When a Pbcn TiO<sub>2</sub> (100) slab model (α-PbO<sub>2</sub> prototype, 10 cation layers, no substrate) (Miller indices referred to a 4.5 × 5.5 × 4.9 Å cell, clean surface) is calculated with r²SCAN+rVV10 (remark: this method missed its lab check), the change from the bulk in the spacing between cation layers 1 and 2 (counted from the surface, mean of both faces) is -1.2 %, the change from the bulk in the spacing between cation layers 2 and 3 (counted from the surface, mean of both faces) is -0.4 %, the change from the bulk in the spacing between cation layers 3 and 4 (counted from the surface, mean of both faces) is -0.1 %, the change from the bulk in the spacing between cation layers 4 and 5 (counted from the surface, mean of both faces) is -0.1 % and the change from the bulk in the spacing between cation layers 5 and 6 (counted from the surface, mean of both faces) is -0.1 %.
We ran r²SCAN + T-matrix and Boltzmann transport on As substituting for O in B1 magnesium monoxide (charge state -1, free-carrier scattering neglected) (remark: this method missed its lab check on dopants that give free carriers; the defect's scattering is probably a little low) and found that its threshold defect concentration (lowering the lattice thermal conductivity at 300 K by 10%) is 1.5e+19 cm⁻³ and its threshold defect concentration (lowering the lattice thermal conductivity at 300 K by 50%) is 2.6e+20 cm⁻³.
We ran HSE06 on r²SCAN geometries on an In atom (bonded to 5 O; to 6 O without the defect; 2.38 Å from the defect) at an O vacancy holding one H (charge +1; as H on metal; the missing O was bonded to 3 In and 1 Zn; nearest metals Zn at 1.8 Å, In at 2.1 Å, In at 2.4 Å, In at 2.5 Å and Ga at 3.6 Å) in InGaZnO<sub>4</sub> in the amorphous phase (remark: such values missed their lab check, which had only other elements; a learned potential made the glass) and found that its quadrupole coupling C_Q of ¹¹⁵In is 286 MHz.
We ran B2GP-PLYP-D3(BJ)//ωB97X-D3(BJ) on gaseous CClBr2 (name: dibromochloromethyl radical) (remark: not checked against measurements) and found that its vertical ionization energy is 8.17 eV, its vertical electron affinity is 0.89 eV, its adiabatic electron affinity is 2.16 eV and its anion vertical detachment energy is 3.17 eV.
We ran HSE06 on r²SCAN geometries on a Zn atom (bonded to 4 O; 3.48 Å from the defect) at an O vacancy holding two H (charge +2; as one H on metal and a hydroxyl; the missing O was bonded to 3 In and 1 Zn; nearest metals In at 2.0 Å, Zn at 2.1 Å, In at 2.3 Å, In at 2.7 Å and Ga at 3.1 Å) in amorphous indium gallium zinc oxide with an atomic ratio of In:Ga:Zn = 4:2:3 (remark: such values missed their lab check; a learned potential made the glass) and found that its quadrupole coupling C_Q of ⁶⁷Zn is 24.8 MHz.
We ran r²SCAN+rVV10 on a CaTiO<sub>3</sub>-based perovskite alloy with 1 Ga on the Ti sublattice and 1 F on the O sublattice per 8 formula units (lowest-energy configuration found, zero stress, space group P1, pseudocubic axes with a ≤ b ≤ c) (remark: not checked against measurements) and found that its lattice constant a is 3.793 Å, its lattice constant b is 3.805 Å, its lattice constant c is 3.834 Å, its volume per formula unit is 55.32 Å³, its mean bond angle at the anions that join octahedra is 153.8 degrees and its largest deviation of a cell angle from 90° is 1.0 degrees.
We ran HSE06 hybrid DFT on Ni substituting for Al in In<sub>3</sub>AlAs<sub>4</sub> (P-43m, no. 215) (ordered alloy, chemical potentials referenced to the elemental phases) (remark: a hybrid suits this metal reservoir poorly; not checked against measurements) and found that its formation energy with Fermi level in mid gap is 1.71 eV, its most stable charge with Fermi level in mid gap is -1 e, its formation energy with Fermi level at valence band top (charge 0) is 2.07 eV and its formation energy with Fermi level at valence band top (charge -1) is 2.22 eV.
We ran ωB97M-V//r²SCAN+rVV10 with a CCSD(T) cluster correction on the etch step (*Si)SiF3 + HF(g) → *SiH + SiF4(g) (HF breaking the last Si-Si back bond; once the site has reacted with 2 F2) on mono-F-terminated Si(111), one F per top-layer Si (periodic surface cell, 1.15 nm² in area) (remark: r2SCAN+rVV10 missed its lab check on barriers; a lower path may exist; an adsorbed atom starts beneath the surface) and found that its activation barrier (from the adsorbed state) is 1.88 eV, its transition-state energy (relative to the separated reactants) is 1.65 eV, its reverse barrier (from the adsorbed products) is 3.96 eV and its overall barrier (largest rise from any state to a later one, desorption included) is 1.88 eV.
When an ordered monolayer of the thiol C11H25NS (R-SH → RS* + ½ H2, R = 11-aminoundecyl) on bare Au(111) (3.92 molecules per nm², 2 per cell) is calculated with r²SCAN+rVV10 on rev-vdW-DF2 geometries (remark: not checked against measurements; without the herringbone reconstruction), the work function of the uncoated surface is 5.30 eV.
We ran B2GP-PLYP-D3(BJ)//ωB97X-D3(BJ) on dissociative electron attachment to gas-phase SiF<sub>4</sub> yielding SiF<sub>3</sub>⁻ + F (remark: not checked against measurements) and found that its thermochemical threshold energy at 0 K is 4.64 eV.
We ran HSE06 on r²SCAN geometries on SiO2 (P3121) (α-quartz structure, in uniaxial strain normal to (10-10), lateral lattice held) (remark: on a coarse k-mesh that may miss the band edges) and found that its band gap (at r2SCAN's highest stress) is 3.34 eV.
We ran DFT-LDA on monoclinic P21/c Hf<sub>0.5</sub>Zr<sub>0.5</sub>O<sub>2</sub> with 12.5% cation-site Ga doping and 3.12% of O sites vacant for charge compensation (ε<sub>xx</sub> = ε<sub>yy</sub> = -2% referred to the polar phase's (111) plane, this phase's own lowest-energy orientation, one SQS realization, Hf<sub>14</sub>Zr<sub>14</sub>Ga<sub>4</sub>O<sub>62</sub>) (remark: not checked against measurements; the monoclinic phase is strongly distorted) and found that its shortest edge of the pseudocubic cell is 4.999 Å, its middle edge of the pseudocubic cell is 5.075 Å and its longest edge of the pseudocubic cell is 5.266 Å.
When a C atom (in C2H5; bonded to 3 H and C; one of 2 alike) of reacted GaEt3 (split into C2H5Ga (on Ir and O), C2H5 (on O) and C2H5 (on Ir)) on Ir(111) slab with a p(2×2) array of O adatoms in threefold fcc positions (¼ monolayer) (coverage 0.98 × 10¹⁴ cm⁻²) is calculated with RPBE ΔSCF on r²SCAN+rVV10 geometries (remark: not checked against measurements; other products may be lower), the core-level C 1s binding-energy shift (relative to C bonded to 3 H and C in gaseous GaEt3, after adding the adsorbate-free surface's work function) is -1.23 eV.
We ran HISS + transition-state theory with a kT/h prefactor on an O vacancy near the interface of amorphous SiO2 on amorphous InGaZnO4 (1.3 Å into the amorphous InGaZnO4 from interface 1, total charge +1, reaction: H in the O vacancy → the vacancy + H on a nearby anion) (remark: one path at one site in one model; the products have a lower arrangement; not checked against measurements) and found that its log10 of the zero-point-corrected reverse rate per second (at 125 °C) is 5.8 and its log10 of the zero-point-corrected reverse rate per second (at 400 °C) is 9.0.
We ran r2SCAN meta-GGA on an O atom (bonded to 3 In and 1 Zn; 3.17 Å from the defect) at an O vacancy holding two H (charge +2; as one H on metal and a hydroxyl; the missing O was bonded to 2 In, 1 Ga and 1 Zn; nearest metals In at 2.1 Å, Zn at 2.2 Å, In at 2.2 Å, Ga at 2.4 Å and Ga at 3.7 Å) in amorphous indium gallium zinc oxide with an atomic ratio of In:Ga:Zn = 10:1:1 (remark: such values missed their lab check; a learned potential made the glass; the sign means little, as η is near 1) and found that its quadrupole coupling C_Q of ¹⁷O is -1.61 MHz and its field-gradient asymmetry η is 0.96.
We ran r2SCAN meta-GGA on C40 vanadium disilicide (remark: not checked against measurements) and found that its share of the Fermi surface area (open sheets) is 82 %, its share of the Fermi surface area (closed hole pockets) is 13 % and its share of the Fermi surface area (closed electron pockets) is 5 %.